DFT results

[DFT (LDA)] Cr2Ti2HfN5 in R3m, #160, +1.6% equibiaxial strain in (0001): net moment = 0.51 μB per atom
[DFT-PBEsol] Sn2Pd5Ag5 in Pmm2, #25, Pmm2 configuration, 17% heteroatomic pairs: computed band gap = 0.00 eV
[OFR2] Cs2FeSe2O6 in R-3m (remark: doubtful: it includes the strain energy of another functional's geometry): energy of formation = -1.25 eV per atom
[DFT-r2SCAN] InPd2Hf in P4/mmm, #123, uniaxial strain ε = +1.5% along [100]: density of states within about 0.2 eV of the Fermi level = 0.462 states/eV per atom, mean Fermi velocity = 4.404 10⁵ m/s, energy relative to the unstrained cell = 1.204 meV/atom, uniaxial stress, positive in tension = 1.331 GPa
[rev-vdW-DF2] MoTa3Se8 in Imm2, #44, uniaxial strain ε = +0.5% along [100]: density of states within about 0.4 eV of the Fermi level = 0.614 states/eV per atom, energy relative to the unstrained cell = 0.189 meV/atom, uniaxial stress, positive in tension = 0.691 GPa
[GFN1-xTB (tight binding)] ZrNbSe4 in P2/m (remark: doubtful: it relaxed to a cell whose proportions differ from the given one's by over 8%): volume = 20.7 Å³ per atom
[DFT-r2SCAN] Mn8CrVTa6 in I4/mmm, #139 (remark: without LO-TO splitting): top optical phonon = 329 cm⁻¹
[DFT-r2SCAN] beta-MoSi2, uniaxial strain ε = -0.5% along [11-20]: median energy of the optical transitions = 3.324 eV, energy relative to the unstrained cell = 0.440 meV/atom, uniaxial stress, positive in tension = -2.019 GPa
[DFT-r2SCAN] PdTl2F3Br in Amm2, #38: mean electron mass = 0.94 electron masses
[DFT-HSE06] ZrCu2Cs2Te4 in P1, #1 (remark: doubtful: it includes the strain energy of another functional's geometry): energy relative to the C222 order with 100% unlike pairs = 111.9 meV/atom
[DFT-HSE06] Mg4Ge3Se5Te2 in R3m, -3% biaxial strain in the (0001) plane: lattice constant a = 3.887 Å, lattice constant c = 69.97 Å, density = 5.253 g/cm³, mean distance to the nearest neighbour = 2.768 Å, shortest distance from Se to its first shell of neighbours = 2.730 Å, longest distance from Se to its first shell of neighbours = 2.805 Å
[DFT-PBEsol] Al2CoY in Cmcm, #63 (remark: doubtful): lattice constant b = 9.836 Å
[DFT-PBEsol] RhCr2Ta3 in P4/mmm, #123: energy of formation = -0.19 eV per atom
[DFT (LDA)] AuSrP in I-4m2, #119: energy of formation = -0.91 eV per atom
[rev-vdW-DF2] CdPu3 in P4mm, #99: net moment = 0.00 μB per atom
[DFT-PBEsol] Ag3Pt4W in I4/mmm, #139, fixed WPt4Cu3 cell: density of states within about 0.2 eV of the Fermi level = 0.572 states/eV per atom